{"formula": "Al7BN8", "sg": "Cm", "case": "interstitial Li atom, ordered alloy", "xc": "r²SCAN", "remark": "this charge state isn't settled", "net atomic charge of Li from Bader analysis, defect charge state -1 [e]": 0.85}